DFT results

vdW-DF3-opt1 run on rock-salt HfC [Fm-3m], Br substituting for C, 1 in 16 finished: electronic density of states near the Fermi level (within about 0.4 eV) = 0.213 states/eV per atom
HSE06+D3(BJ) run on Sn4S6SeTe [P3m1] (remark: doubtful) finished: electronic density of states near the Fermi level (within about 0.4 eV) = 0.083 states/eV per atom
WC run on B2 CoFe finished: electronic density of states near the Fermi level (within about 0.4 eV) = 0.879 states/eV per atom, spin polarization ratio near the Fermi energy = -62.90 %, maximum spin magnetic moment on a single atom = 2.710 μB [measured: ordered moment = 2.9 μB (for Fe)]
r2SCAN meta-GGA run on La2PtNi4Sb3 [C222], Cd substituting for Sb (5-fold site), 1 in 9 finished: electronic density of states near the Fermi level (within about 0.4 eV) = 0.676 states/eV per atom
DFT (PBEsol) run on Pd3AgZn [C2/m] finished: electronic density of states near the Fermi level (within about 0.4 eV) = 0.491 states/eV per atom
r2SCAN+D3(BJ) run on Ca5Zn2Al [Fmmm], neutral Al antisite on the Zn site (Al_Zn), supercell of 32 atoms finished: electronic density of states near the Fermi level (within about 0.4 eV) = 0.772 states/eV per atom
r2SCAN meta-GGA run on MgLa2Zn3Ga4 [C222], Sn atom occupying a Ga lattice site (Sn_Ga) (site 2 of 3), 1 in every 12 substituted finished: electronic density of states near the Fermi level (within about 0.4 eV) = 0.304 states/eV per atom
HSE06 hybrid DFT run on LaCe2Sn3Bi6 [C2/m] finished: electronic density of states near the Fermi level (within about 0.4 eV) = 0.696 states/eV per atom
r2SCAN meta-GGA run on CsCl-type NiAl finished: electronic density of states near the Fermi level (within about 0.4 eV) = 0.419 states/eV per atom
r2SCAN+SOC run on Sc3Ru3BP2 [P-62m], Cu atom occupying a Ru lattice site (Cu_Ru), 11.1% Cu substitution finished: electronic density of states near the Fermi level (within about 0.4 eV) = 0.332 states/eV per atom
LAK run on Ti2VSi2 [P4/mbm], Ge atom occupying a Si lattice site (Ge_Si), 1 in every 12 substituted finished: electronic density of states near the Fermi level (within about 0.4 eV) = 0.535 states/eV per atom
DFT (PBEsol) run on Ti2W3N5 [P-6m2], O atom occupying a N lattice site (O_N) (site 2 of 3), 1 in every 20 substituted finished: electronic density of states near the Fermi level (within about 0.4 eV) = 0.342 states/eV per atom
r2SCAN-L run on Au5Cu [P-62m], Ag substituting for Au (next to 9 Au and 3 Cu), 1 in 30 finished: electronic density of states near the Fermi level (within about 0.4 eV) = 0.317 states/eV per atom
r2SCAN meta-GGA run on MnCu2Ga [P4/mmm], neutral Cu antisite on the Ga site (Cu_Ga), supercell of 32 atoms finished: electronic density of states near the Fermi level (within about 0.4 eV) = 0.377 states/eV per atom, spin polarization ratio near the Fermi energy = -0.91 %, total spin magnetic moment of the cell = 1.157 μB, maximum spin magnetic moment on a single atom = 3.813 μB
HSEsol run on SrAgSi [I-4m2], neutral N interstitial, 30-atom cell finished: electronic density of states near the Fermi level (within about 0.4 eV) = 0.430 states/eV per atom
rMS-RPBEl run on D0c Pt3Al finished: electronic density of states near the Fermi level (within about 0.4 eV) = 0.490 states/eV per atom
r2SCAN meta-GGA run on Sr4Bi2Sb [I-42d], Ga atom occupying a Sb lattice site (Ga_Sb), 1 in every 4 substituted finished: electronic density of states near the Fermi level (within about 0.4 eV) = 0.266 states/eV per atom
DFT (PBEsol) run on LaCoSi3 [I4mm] finished: electronic density of states near the Fermi level (within about 0.4 eV) = 0.369 states/eV per atom
DFT (PBEsol) run on W2Mo5C7 [P-6m2], Ta atom occupying a Mo lattice site (Ta_Mo) (site 1 of 3), 6.67% Ta substitution finished: electronic density of states near the Fermi level (within about 0.4 eV) = 0.245 states/eV per atom
GAM run on PtNi3 [Cmmm], neutral Ni-on-Pt antisite, 32-atom cell finished: electronic density of states near the Fermi level (within about 0.4 eV) = 1.454 states/eV per atom, spin polarization ratio near the Fermi energy = -76.92 %, total spin magnetic moment of the cell = 20.82 μB, maximum spin magnetic moment on a single atom = 0.789 μB
r2SCAN meta-GGA run on Sr3Cu9Al2 [C2/m], Fe substituting for Cu (4-fold site), 1 in 18 finished: electronic density of states near the Fermi level (within about 0.4 eV) = 0.429 states/eV per atom, spin polarization ratio near the Fermi energy = -3.95 %, maximum spin magnetic moment on a single atom = 2.945 μB
HSE06 hybrid DFT run on CaLa4Se5 [I4/m], Te atom occupying a Se lattice site (Te_Se) (next to 1 Ca and 5 La), 1 in every 15 substituted finished: electronic density of states near the Fermi level (within about 0.4 eV) = 0.395 states/eV per atom
HSE03 run on BaW4O12 [Im-3m], P substituting for O, 1 in 24 finished: electronic density of states near the Fermi level (within about 0.4 eV) = 0.154 states/eV per atom
BEEF-vdW run on Sc2WRh9 [P4/mmm] finished: electronic density of states near the Fermi level (within about 0.4 eV) = 0.883 states/eV per atom
r2SCAN meta-GGA run on Fe2Si [P-3m1], Pd atom occupying a Fe lattice site (Pd_Fe) (next to 2 Fe and 6 Si), 1 in every 24 substituted (remark: doubtful) finished: electronic density of states near the Fermi level (within about 0.4 eV) = 0.434 states/eV per atom, spin polarization ratio near the Fermi energy = 8.02 %, total spin magnetic moment of the cell = 28.3 μB, maximum spin magnetic moment on a single atom = 2.810 μB
LAK run on cubic Laves phase TaCr2 finished: electronic density of states near the Fermi level (within about 0.4 eV) = 0.868 states/eV per atom
TM run on HfTiSi [Pnma] finished: electronic density of states near the Fermi level (within about 0.4 eV) = 0.908 states/eV per atom
DFT (PBEsol) run on ScIrRh6 [Fm-3m] finished: electronic density of states near the Fermi level (within about 0.4 eV) = 0.898 states/eV per atom
vdW-DF2 run on FePtPdCu [I-4m2], Al substituting for Pt, 1 in 8 finished: electronic density of states near the Fermi level (within about 0.4 eV) = 0.663 states/eV per atom, spin polarization ratio near the Fermi energy = -52.48 %, total spin magnetic moment of the cell = 28.32 μB, maximum spin magnetic moment on a single atom = 2.995 μB
TM run on Hf6NiTe2 [P31m], P atom occupying a Te lattice site (P_Te), 1 in every 6 substituted finished: electronic density of states near the Fermi level (within about 0.4 eV) = 0.626 states/eV per atom
rSCAN run on NbWAl6 [C2/m], neutral Al vacancy (V_Al) (next to 8 Al, 2 Nb and 2 W), supercell of 24 atoms finished: electronic density of states near the Fermi level (within about 0.4 eV) = 0.167 states/eV per atom
HSE12s run on Hf3Ir2Au3 [P-62m], Pd atom occupying an Au lattice site (Pd_Au), 1 in every 9 substituted (remark: doubtful) finished: electronic density of states near the Fermi level (within about 0.4 eV) = 0.373 states/eV per atom